First-principles data

PBEsol ΔSCF on r²SCAN+rVV10 geometries run on Si(100)-(2×1), with one OH and one H on each dimer, and every OH on the same side of the row, C atom (bonded to 2 H, C and Al; one of 3 alike) of intact adsorbed AlEt3, coverage 0.85 per nm² (remark: its lab check passed, but had no case like this) finished: core-level C 1s binding energy (from the vacuum level of the adsorbate-free surface, calibrated to one measured line) = 287.20 eV
r2SCAN meta-GGA run on a-InZnO (In:Zn = 1:3), In atom (bonded to 6 O; 3.65 Å from the defect) at an O vacancy holding one H (charge +1; as H on metal; the missing O was bonded to 1 In and 3 Zn; nearest metals Zn at 2.0 Å, Zn at 2.0 Å, In at 2.4 Å, Zn at 2.4 Å and Zn at 3.2 Å) (remark: not checked against measurements; a learned potential made the glass; without the cell's charged background, about 0.2 eV higher per unit of positive charge; with the core hole its sign may differ) finished: initial-state In 1s binding-energy shift (relative to its element's mean in the defect-free film) = -0.19 eV, initial-state In 1s binding-energy shift (relative to the same atom without the defect) = -0.01 eV
ωB97M-V//ωB97X-D3(BJ) run on gas-phase dissociative ionization e⁻ + SeHMe → SeH + CH3⁺ + 2 e⁻ (remark: not checked against measurements) finished: thermochemical threshold energy at 0 K = 12.36 eV
r²SCAN+rVV10//rev-vdW-DF2 run on the reaction CH3OH* + Cl* → CH3O* + HCl* on Rh(111) precovered with 6.0 Cl per nm², 1.01 nm² cell (remark: not checked against measurements; the slab's lower magnetic state isn't used) finished: reaction energy (each species adsorbed separately) = 1.19 eV